Simulation summary

α-GeTe, at a pressure of 3 GPa / SCAN / calculated E_g 0.16 eV [expt.: GeTe (R3m) at ambient pressure: optical gap 0.8 eV (crystalline, approximate absorption edge, probably Burstein-shifted above the true gap)]